formula & space group & functional & energy of formation [eV/atom] \\
\hline
Sr2GeO4 & Pna21 & r²SCAN & -2.75 \\
ScFeC$_{2}$ & No. 129 & r²SCAN & -0.29 \\
BaSrTi$_{2}$O$_{6}$ & No. 107 & r²SCAN & -3.42 \\
Nd$_{2}$Ru$_{2}$O$_{7}$ & No. 227 & r²SCAN & -2.36 \\
stronalsite (Na$_{2}$SrAl$_{4}$Si$_{4}$O$_{16}$) & - & r²SCAN & -3.12 \\
InAlN$_{2}$ & No. 156 & r²SCAN & -0.74 \\
CeZn$_{5}$ & No. 191 & r²SCAN+rVV10 & -0.30 \\
Ge$_{2}$TeSe & No. 166 & r²SCANh & -0.04 \\